Simulation summary

Compound	Symmetry	Case	Functional	Remark	Result
third transition state in the aqueous cleavage of the Ge-Ge bond of GeH2(GeH3)-GeH3 (a cluster model of germanium) by OH⁻	-	no further explicit waters, etchant at 1 mol/L, associative path; at this point: H transfer	ωB97M-V/SMD//B3LYP-D4	-	intrinsic atomic orbital charge on the central Ge 0.69 e; intrinsic atomic orbital charge on the leaving Ge 0.01 e
amorphous In-Zn oxide (In:Zn = 1:3)	-	Zn atom (bonded to 4 O and 1 H; to 5 O without the defect; 2.04 Å from the defect) at an O vacancy holding one H (charge +1; as H on metal; the missing O was bonded to 1 In and 3 Zn; nearest metals Zn at 1.7 Å, Zn at 2.2 Å, In at 2.2 Å, Zn at 2.5 Å and Zn at 3.2 Å)	HSE06 on r2SCAN geometries	such values missed their lab check; a learned potential made the glass	quadrupole coupling C_Q of ⁶⁷Zn -9.7 MHz
a-InGaZnO₄ model prepared by cooling at 3 K/ps	-	O atom (bonded to 2 In, 1 Ga and 1 Zn; 3.35 Å from the defect) at an O vacancy holding one H (charge -1; as H on metal; the missing O was bonded to 1 In, 1 Ga and 2 Zn; nearest metals Zn at 1.3 Å, Ga at 1.9 Å, Zn at 1.9 Å, In at 2.6 Å and Ga at 3.2 Å)	HSE06 on r2SCAN geometries	such values missed their lab check; a learned potential made the glass; it may ionize in a larger cell; metals trap two of the electrons, and in HSE06 such forms are almost never as stable as charge +1	quadrupole coupling C_Q of ¹⁷O 5.47 MHz
MoF₆* dissociation into MoF₅* and F* on the Si-terminated (112) surface of tetragonal MoSi₂ with 6.5 preadsorbed Cl atoms per nm²	-	surface cell area 1.24 nm²	harmonic transition-state theory on rev-vdW-DF2	this method missed its lab check on clean surfaces' barriers; the surface itself rearranges; the layer rearranges into a higher form than its reference, and a lower one may exist; may include a further rebuilding of the surface; may be too fast, as any rise to the separated fragments isn't counted	log10 of the forward rate constant in s⁻¹ (200 °C) 10.1; log10 of the forward rate constant in s⁻¹ (300 °C) 10.5; log10 of the forward rate constant in s⁻¹ (400 °C) 10.8
B substituting for Si at the metastable form of the coincidence interface of Si-terminated NiSi2(111) with N-terminated TiN(111)	-	substituting on the most compressed Si site, one solute atom per 0.88 nm², matched at 7:12 surface cells, rotated by 10.9°, TiN strained by -2.8% and -2.8%	r²SCAN	not checked against measurements; an idealized interface, with no sites tried inside the TiN; the clean interface may be only metastable	segregation energy from a substitutional site in bulk NiSi2 (negative if bound) -0.70 eV
amorphous Ga₂O₃ (a-Ga₂O₃)	-	Ga atom (with a share of the trapped electrons; neighbours O at 1.88, 1.90, 2.06 and 2.08 Å; nearest metal Ga at 2.41 Å; 3.46 Å from the defect) at interstitial H (charge -1; as a hydroxyl; nearest metals Ga at 2.4 Å, Ga at 2.6 Å, Ga at 2.6 Å, Ga at 2.7 Å and Ga at 2.8 Å)	LAK ΔSCF on r2SCAN geometries	not checked against measurements; a learned potential made the glass; metals trap two of the electrons; includes a lasting rearrangement of the glass; without the cell's charged background, about 0.2 eV higher per unit of positive charge	core-level Ga 2p binding-energy shift (relative to its element's mean in the defect-free film) -0.72 eV
surface reaction CH₃CH₂OH* → CH₂CH₂OH* + H* over Ir(111) in the presence of 3.1 adsorbed acac groups per nm²	-	1.61 nm² cell, acac: acetylacetonate	harmonic transition-state theory on RPBE//rev-vdW-DF2	the layer has a lower arrangement that the search missed; the layer rearranges into a higher form than its reference, and a lower one may exist; the search may have missed a lower arrangement of the layer; the reactant is unbound in this method, so this means little	log10 of the forward rate constant in s⁻¹ (200 °C) 0.0; log10 of the forward rate constant in s⁻¹ (300 °C) 2.1; log10 of the forward rate constant in s⁻¹ (400 °C) 3.6
cubic AuAl₂	Fm3̄m	freestanding 1.7-nm-thick (110)-oriented thin film, 8 atomic layers thick, [11̄0] transport direction, T = 300 K	PBEsol + non-self-consistent spin-orbit coupling on rescaled r2SCAN geometries	not checked against measurements	ballistic conductance per width 13.4 G₀/nm; ballistic conductance per cross-sectional area 0.611 ×10¹⁵ S/m²; ratio to the bulk's ballistic conductance per area 0.917; ratio to the bulk's conductivity (at the same constant relaxation time) 0.721
cubic MgZn₇Se₈	F4̄3m	Sn_{Se}, ordered alloy, 16e, Zn×4 at 2.47 Å on average	r2SCAN with HSE06 band edges	a further charge may be stable; a charge may not be stable	lowest stable charge -2 e
Hf₀.₅Zr₀.₅O₂ + 12.5 at.% Ce (cation basis), orthorhombic Pbca, antipolar	-	film constrained in plane to the (001) net of the polar phase, biaxially strained by +2%, own lowest-energy orientation, alloy modeled by one Hf₁₄Zr₁₄Ce₄O₆₄ SQS	r2SCAN+rVV10	-	effective coordination number of Ce 6.8; mean bond length of Ce 2.282 Å; effective coordination number of Hf 6.8; mean bond length of Hf 2.154 Å; effective coordination number of Zr 6.8; mean bond length of Zr 2.166 Å
bare Mo(110)	-	band of the symmetric Mo-C stretch of CH2 bonded to three Mo (mixed with the rock of CH2 bonded to three Mo; 2 modes per cell) at the reacting site after the step Me* → CH2* + H* (earlier: Me is adsorbed alone), 1.1 nm² cell	r2SCAN+rVV10	not checked against measurements; the product may have lower forms	infrared intensity (per cell, field normal to the surface) 1.1 km/mol
BF₃ adsorbate on bixbyite Y₂O₃(111) bearing 3.1 bridging F per nm² from fluorination	-	undissociated, 0.52 molecules/nm²	r2SCAN+rVV10	-	shortest bond from adsorbate F to surface Y 2.40 Å; shortest bond from adsorbate B to surface O 1.42 Å; largest change in B-F bond length on adsorption 0.127 Å
amorphous oxide with a metal composition of In:Ga:Zn = 1:3:6	-	O atom (bonded to 1 Ga and 2 Zn; 2.55 Å from the defect) at an O vacancy holding two H (charge +2; as one H on metal and a hydroxyl; the missing O was bonded to 2 Ga and 1 Zn; nearest metals Ga at 1.8 Å, Ga at 1.9 Å, Zn at 2.6 Å, Zn at 3.2 Å and Ga at 3.4 Å)	r²SCAN	such values missed their lab check; a learned potential made the glass	quadrupole coupling C_Q of ¹⁷O 4.20 MHz; field-gradient asymmetry η 0.71
clean NiSi(010) slab (Miller indices referred to the Pnma cell with b shortest)	-	Cl atom (bonded to Si, and to Ni of the surface) of intact adsorbed SiMe2Cl2, surface coverage 0.89 nm⁻²	RPBE ΔSCF on r2SCAN+rVV10 geometries	not checked against measurements; the thin slab distorts; the surface is metastable, as it has a lower form; at best metastable, as a reacted form is lower	core-level Cl 2p3/2 binding-energy shift (relative to Cl bonded to Si in gaseous SiMe2Cl2, after adding the adsorbate-free surface's work function) -0.82 eV
beta-Si₃N₄	-	Al_{Si}–Si_{N} center, N site surrounded by 3 Si atoms averaging 1.73 Å away, m_tot(q = +3) = 1 μB, m_tot(q = +2) = 0 μB, q = +3 not in its ground-state configuration	HSE06	it has rearranged away from the named sites; one charge is never the lowest (negative U); such energies were too low in their lab check	vertical emission energy if radiative (electron capture at charge +3) 4.80 eV; vertical photoionization energy (hole release from charge +3) 0.97 eV
a parallel bilayer of MgI2 midway between AbC AbC and AbC BcA stacking	-	sites lettered from the bottom, anions in capitals	rev-vdW-DF2	not checked against measurements; sensitive to the choice of valence shells	energy relative to AbC AbC stacking 16.69 meV per unit cell; interlayer spacing between the facing atomic planes 3.635 Å